HSE06 run on La8Sb3As2S3 (space group C2/m), +1% uniaxial strain along [001] finished: mean density of states in a window of roughly ±0.4 eV centred on E_F = 0.302 states/eV per atom, E(ε) − E(0) = 0.791 meV per atom, σ (uniaxial, tension positive) = 0.846 GPa
r2SCAN run on IrRh3Pt12 (space group Imm2) finished: mean density of states in a window of roughly ±0.4 eV centred on E_F = 1.533 states/eV per atom
PBEsol run on RuCoNi2Si8 (space group R-3m), at 6 GPa finished: mean density of states in a window of roughly ±0.4 eV centred on E_F = 0.255 states/eV per atom
LDA run on V2PdAuS4 (space group P312), +1% uniaxial strain along [0001] finished: mean density of states in a window of roughly ±0.4 eV centred on E_F = 0.484 states/eV per atom
r2SCAN+SOC run on Nb10Mo (space group C2/m), at 4 GPa finished: mean density of states in a window of roughly ±0.4 eV centred on E_F = 1.230 states/eV per atom
PBEsol run on Pd4CdO8 (space group R-3m) finished: mean density of states in a window of roughly ±0.4 eV centred on E_F = 0.610 states/eV per atom
rev-vdW-DF2 run on Mo3VS8 (space group P-6m2), at 3 GPa finished: mean density of states in a window of roughly ±0.4 eV centred on E_F = 0.195 states/eV per atom, spin polarization near E_F = -9.72 %, maximum site-projected spin moment = 0.472 Bohr magnetons
LDA run on Ti2Ta2Se7Te (space group Pm), -3% biaxial strain in the (001) plane finished: mean density of states in a window of roughly ±0.4 eV centred on E_F = 0.460 states/eV per atom
r2SCAN run on Hf4Zr4Mo3WIr4 (space group P-43m), +1.5% biaxial strain in the (001) plane finished: mean density of states in a window of roughly ±0.4 eV centred on E_F = 0.791 states/eV per atom, E(ε) − E(0) = 9.038 meV per atom, mean in-plane stress (negative in compression) = 5.409 GPa
PBEsol run on Y3TiCo8 (space group R3m), at 5 GPa (remark: doubtful: the average over energy may be far from the value at the Fermi level itself, and can even change the other way) finished: mean density of states in a window of roughly ±0.4 eV centred on E_F = 1.319 states/eV per atom
SCAN+rVV10 run on Co2AlSn (space group P4/mmm), P4/mmm order with 67% unlike pairs finished: mean density of states in a window of roughly ±0.4 eV centred on E_F = 0.300 states/eV per atom, spin polarization near E_F = 16.00 %, maximum site-projected spin moment = 0.840 Bohr magnetons
PBEsol run on Sr2TiPtO6 (space group P4/mcc) finished: mean density of states in a window of roughly ±0.4 eV centred on E_F = 0.313 states/eV per atom, relative energy vs. I4/m ordering = 37.35 meV per atom
LDA run on Sr8CuN4 (space group R-3m) finished: mean density of states in a window of roughly ±0.4 eV centred on E_F = 0.275 states/eV per atom
r2SCAN run on TiCu3Al2 (space group P6_3/mmc) finished: mean density of states in a window of roughly ±0.4 eV centred on E_F = 0.439 states/eV per atom
PBEsol run on Ru2Co11NiZn2 (space group I4/mmm), +2% biaxial strain in the (001) plane finished: mean density of states in a window of roughly ±0.4 eV centred on E_F = 1.563 states/eV per atom, spin polarization near E_F = -26.93 %, maximum site-projected spin moment = 1.569 Bohr magnetons, E(ε) − E(0) = 6.493 meV per atom, mean in-plane stress (negative in compression) = 4.541 GPa
TASK run on CoPt6Pd5 (space group Cmmm) finished: mean density of states in a window of roughly ±0.4 eV centred on E_F = 1.061 states/eV per atom, spin polarization near E_F = -36.46 %, maximum site-projected spin moment = 2.429 Bohr magnetons